Formula, System, Theory, Remark, Result
amorphous In-Ga-Zn oxide (In:Ga:Zn = 3:1:1), "O atom (bonded to 2 In and 2 Zn; 3.10 Å from the defect) at an O vacancy (charge 0; the missing O was bonded to 3 In; nearest metals In at 1.7 Å, In at 1.8 Å, In at 2.2 Å, In at 3.2 Å and Ga at 3.6 Å)", r²SCAN, "such values missed their lab check; a learned potential made the glass; the sign means little, as η is near 1", NQCC C_Q for ¹⁷O -3.09 MHz; quadrupolar asymmetry parameter ηQ 0.96
amorphous In-Ga-Zn oxide (In:Ga:Zn = 5:1:6), "O atom (bonded to 2 In and 2 Zn at 2.01 to 2.22 Å), defect-free, quenched sample 1", r2SCAN with semicore states, such values missed their lab check; a learned potential made the glass, NQCC C_Q for ¹⁷O 1.93 MHz
amorphous InGaZnO4, "O atom (bonded to 4 In; 3.51 Å from the defect) at interstitial H (charge -1; as a hydroxyl; nearest metals Ga at 2.2 Å, Zn at 2.4 Å, Ga at 2.4 Å, In at 2.9 Å and Ga at 3.0 Å)", HSE06 on r2SCAN geometries, "such values missed their lab check; a learned potential made the glass; metals trap two of the electrons, and in HSE06 such forms are almost never as stable as charge +1; includes a lasting rearrangement of the glass", NQCC C_Q for ¹⁷O -1.91 MHz
glassy Ga2O3, "O atom (bonded to 3 Ga at 1.83 to 1.93 Å) (the lower in coupling of 2 such), pristine structure from quench run 2", LAK on r2SCAN geometries, such values missed their lab check; a learned potential made the glass, NQCC C_Q for ¹⁷O 5.68 MHz
amorphous In-Ga-Zn-O (In:Ga:Zn = 1:3:6), "O atom (bonded to 2 In and 2 Zn; 3.80 Å from the defect) at interstitial H (charge +1; as a hydroxyl; nearest metals Zn at 2.4 Å, Zn at 2.5 Å, Zn at 2.7 Å, Ga at 2.9 Å and In at 2.9 Å)", LAK on r2SCAN geometries, such values missed their lab check; a learned potential made the glass, NQCC C_Q for ¹⁷O 2.00 MHz
amorphous In-Ga-Zn-O (In:Ga:Zn = 3:1:2), "O atom (bonded to 2 In and 1 Ga; 1.82 Å from the defect) at interstitial H (charge -1; as a hydroxyl; nearest metals In at 2.4 Å, In at 2.5 Å, Ga at 2.6 Å, Zn at 2.7 Å and Zn at 2.8 Å)", LAK on r2SCAN geometries, "such values missed their lab check; a learned potential made the glass; metals trap two of the electrons, and in HSE06 such forms are almost never as stable as charge +1", NQCC C_Q for ¹⁷O 4.68 MHz
"indium zinc oxide (amorphous, 1 In per 5 Zn)", "O atom (bonded to 4 Zn; 2.79 Å from the defect) at interstitial H (charge -1; as H on metal; nearest metals Zn at 1.7 Å, Zn at 1.9 Å, Zn at 2.3 Å, Zn at 2.6 Å and Zn at 3.1 Å)", LAK on r2SCAN geometries, such values missed their lab check; a learned potential made the glass; usually not the lowest form at this charge, NQCC C_Q for ¹⁷O 2.46 MHz
"indium zinc oxide (amorphous, 1 In per 2 Zn)", "O atom (bonded to 2 In and 2 Zn; 3.42 Å from the defect) at interstitial H (charge -1; as a hydroxyl; nearest metals Zn at 2.3 Å, Zn at 2.4 Å, Zn at 2.5 Å, In at 2.8 Å and Zn at 3.0 Å)", LAK on r2SCAN geometries, "such values missed their lab check; a learned potential made the glass; metals trap two of the electrons, and in HSE06 such forms are almost never as stable as charge +1", NQCC C_Q for ¹⁷O 2.31 MHz
amorphous In-Ga-Zn-O (In:Ga:Zn = 4:2:3), "O atom (bonded to 1 In and 2 Zn; to 1 In, 1 Ga and 2 Zn without the defect; 2.80 Å from the defect) at an O vacancy holding one H (charge +1; as H on metal; the missing O was bonded to 1 In, 1 Ga and 1 Zn; nearest metals Ga at 1.9 Å, Zn at 2.3 Å, In at 2.6 Å, Zn at 3.0 Å and In at 3.5 Å)", r²SCAN, such values missed their lab check; a learned potential made the glass, NQCC C_Q for ¹⁷O 3.68 MHz; quadrupolar asymmetry parameter ηQ 0.63
amorphous In-Ga-Zn-O (In:Ga:Zn = 2:1:2), "O atom (bonded to 2 In and 2 Zn; 2.45 Å from the defect) at an O vacancy holding one H (charge -1; as H on metal; the missing O was bonded to 3 In and 1 Ga; nearest metals Ga at 1.6 Å, In at 2.2 Å, In at 2.4 Å, In at 2.5 Å and Ga at 3.4 Å)", LAK on r2SCAN geometries, "such values missed their lab check; a learned potential made the glass; the structure isn't a minimum in HSE06; it may ionize in a larger cell; metals trap two of the electrons, and in HSE06 such forms are almost never as stable as charge +1", NQCC C_Q for ¹⁷O 2.08 MHz
amorphous In-Ga-Zn-O (In:Ga:Zn = 1:2:1), "O atom (bonded to 1 In and 2 Ga; 3.36 Å from the defect) at an O vacancy (charge 0; the missing O was bonded to 3 In and 1 Ga; nearest metals In at 1.3 Å, Ga at 2.0 Å, In at 2.4 Å, In at 2.5 Å and Zn at 3.1 Å)", HSE06 on r2SCAN geometries, such values missed their lab check; a learned potential made the glass, NQCC C_Q for ¹⁷O 5.26 MHz
amorphous In-Ga-Zn-O (In:Ga:Zn = 10:1:1), "O atom (bonded to 2 In and 1 Ga; 3.60 Å from the defect) at interstitial H (charge +1; as a hydroxyl; nearest metals Zn at 2.4 Å, In at 2.6 Å, Ga at 2.6 Å, In at 2.7 Å and In at 2.8 Å)", HSE06 on r2SCAN geometries, such values missed their lab check; a learned potential made the glass, NQCC C_Q for ¹⁷O 2.70 MHz